With DFT-PBEsol, we obtain for the (11-22) surface of Zr2Co3Ga (P63/mmc) (no spin) a surface formation energy of 2.32 J m-2.